Computed values

SrBaNI (space group P-6m2) by PET-OMat-S (machine-learned potential) (remark: without LO-TO splitting) → highest zone-center phonon frequency 376 cm-1
CsKClI (space group R3m, No. 160) by GGA-PBEsol → static dielectric constant 5.9
Rb2SeBr4 (space group I4/mmm, No. 139) by SevenNet-l3i5 (machine-learned potential) → lowest optical phonon at the zone centre (negative if imaginary) 24.52 cm⁻¹
Sb4O2S2TeSe (space group Cm, No. 8), +2% uniaxial strain along [010], other dimensions held by r2SCAN+D3(BJ) → energy relative to the unstrained cell 3.076 meV/atom, uniaxial stress, positive in tension 2.045 GPa
SrRuNi (space group Imma, No. 74) by r²SCAN → lowest optical phonon at the zone centre (negative if imaginary) 43.03 cm⁻¹
Sc3In3Al2N8 (space group P2/m), -3% uniaxial strain along [010], other dimensions held by CAM-B3LYP → calculated band gap 6.13 eV
Hg4CdSeTe4 (space group R3m) by GAM (remark: without LO-TO splitting) → highest zone-center phonon frequency 135 cm-1
HfSeH2 (space group Pmn2_1, No. 31), -1% uniaxial strain along [100] by HSE → volume 11.7 Å³/atom